Simulation summary

PBEsol predicts that Cu2Ag3Zr3 (P-62m) has a density of electronic states g(E) within roughly 0.2 eV on either side of the Fermi level of 1.076 states/eV per atom, an isotropic shear modulus μ (Hill approximation) of 32.30 GPa, an E_Hill of 88.97 GPa, a second-order elastic constant C11 of 180.9 GPa, a second-order elastic constant C12 of 89.46 GPa and a second-order elastic constant C13 of 112.8 GPa.
PBEsol predicts that lithium metagermanate (Cc) has an isotropic shear modulus μ (Hill approximation) of 38.27 GPa, an E_Hill of 97.26 GPa, a ν_VRH of 0.271, a speed of sound (longitudinal, polycrystalline) of 5.886 km/s and a shear sound speed (polycrystalline) of 3.301 km/s.
HSE06 predicts that WMnFeAl (F-43m) (remark: doubtful) has a calculated E_gap of 0.2 eV.
r2SCAN gives LiSrSb (P4/nmm) a κl,avg (300 K) of 6.095 W m⁻¹ K⁻¹, a phonon thermal conductivity κph in the plane normal to c at room temperature of 6.847 W m⁻¹ K⁻¹, a c-axis lattice thermal conductivity at room temperature of 4.591 W m⁻¹ K⁻¹ and a Tr(κL)/3 at room temperature with zero isotopic mass variance of 6.283 W m⁻¹ K⁻¹.
HSE06+D3 predicts that Y2SeSCl2 (Pmm2) has a highest Γ-point phonon frequency of the simulation cell of 277.6 1/cm and an E_mix (ref. YSCl and YSeCl, both Pmmn) of 10.56 meV atom⁻¹.
rVV10 gives ordered Mg0.25Cd0.5Hg0.25Te (P2/m) (remark: doubtful: it includes the strain energy of another functional's geometry) a ΔHf of -0.3 eV/atom.
r2SCAN gives ordered Mg0.75Cd0.25O (Imm2) a conduction-band effective mass of 0.32 m₀.
QSGW predicts that ordered In0.25Al0.75As0.25Sb0.75 (Cm) (external pressure of 2 GPa) has a calculated E_gap of 1.4 eV.
LDA gives AsSeCl (P6_3mc) a conduction-band effective mass of 0.28 m₀.
r2SCAN gives ZnMg5O6 (P-3m1) (+2.25% biaxial strain parallel to (0001)) a strain energy of 11.05 meV atom⁻¹ and an average in-plane stress (tensile positive) of 8.450 GPa.
PBEsol gives Si2CGe (P3m1) a ΔHf of 0.3 eV/atom.
r²SCAN+SOC predicts that AgCu2 (P4/nmm) has a ΔHf of 0.2 eV/atom.
HSE06 gives NaRb5O2Te (P4/mmm) a lowest zone-center optical phonon frequency (negative if imaginary) of 44.62 1/cm.
PBEsol predicts that CaGa4O7 (C2/c) has a total (electronic + ionic) dielectric constant of 12.
PET-OMAD-S (machine-learned potential) predicts that Zr2NbIr (Ama2) has a ΔHf of -0.4 eV/atom.
r²SCAN+rVV10 gives ScZn3S4 (Cmmm) an average volume per atom of 17 Å^3/atom.